Computed values

Task: estimate the r2SCAN meta-GGA result for a (001)-oriented K2(OH)Br surface [P21/m] (top layer K, then Br).
Answer: surface energy 0.26 J/m2

Q: What does r²SCAN+rVV10 give for a (111)-oriented La2AlSb4 surface [P-4m2] (top layer a half layer of Al, then La)?
A: The surface energy is 0.83 J/m2.

Task: estimate the r²SCAN+U result for a (2-1-11)-oriented Na14Mn2O9 surface [P-3] (top layer Na, then Na and Na3Mn).
Answer: surface energy 0.49 J/m2

Task: estimate the r2SCAN meta-GGA result for a (10-10)-oriented Zr6FeGa2 surface [P-62m] (top layer Zr, then Ga).
Answer: surface energy 1.73 J/m2

Task: estimate the r2SCAN meta-GGA result for a (51-2)-oriented MoAl3 surface [C2/m] (top layer MoAl3, then MoAl3).
Answer: surface energy 1.82 J/m2

Q: What does r2SCAN meta-GGA give for a (11-1)-oriented Sr5Mn2N6 surface [C2/c] (top layer Sr (out of SrN), then N (out of SrN) and Sr)?
A: The surface energy is 0.80 J/m2.

Q: What does r²SCAN+rVV10 give for the (0001) face of skippenite (Bi2TeSe2) [R-3m] (top layer Se, then Bi)?
A: The surface energy is 0.15 J/m2.

Task: estimate the r2SCAN meta-GGA result for the (010) surface of BaP8 [P-1] (ending in P over BaP2).
Answer: surface energy 0.66 J/m2

Q: What does r2SCAN meta-GGA give for a (10-10)-oriented NdZnSn surface [P63/mmc] (top layer a half layer of Nd, then ZnSn)?
A: The surface energy is 1.37 J/m2.

Q: What does r2SCAN meta-GGA give for the (0001) surface of Y3Mg2TiS8 [R-3m] (ending in half a plane of Ti over Mg)?
A: The surface energy is 0.81 J/m2.

Task: estimate the r²SCAN+rVV10 result for a (011)-oriented monoclinic CsSnCl3 surface (top layer Cl, then Cl and 2 Cs).
Answer: surface energy 0.23 J/m2

Task: estimate the r2SCAN meta-GGA result for a (0001)-oriented trigonal ErH3 surface (top layer 3 H, then H).
Answer: surface energy 0.62 J/m2

Task: estimate the r2SCAN meta-GGA result for a (110)-oriented Sr2Ta2O7 surface [Cmcm] (top layer a half layer of O, then Ta, 2 O, Ta, 2 O and Sr).
Answer: surface energy 1.17 J/m2

Task: estimate the r2SCAN meta-GGA result for a (110)-oriented rock-salt CaO surface [Fm-3m] (top layer a half layer of CaO, then CaO).
Answer: surface energy 1.27 J/m2
In experiments on CaO (Fm-3m), the mean surface energy is 1.31 J/m² (296 K, total surface energy, heat of solution).

Q: What does r2SCAN meta-GGA give for a (001)-oriented Ba2P2O7 surface [Pnma] (top layer Ba, then 2 O)?
A: The surface energy is 0.81 J/m2.

Task: estimate the r²SCAN+rVV10 result for a (100)-oriented TlAgTe surface [Pnma] (top layer Te, then Ag).
Answer: surface energy 0.50 J/m2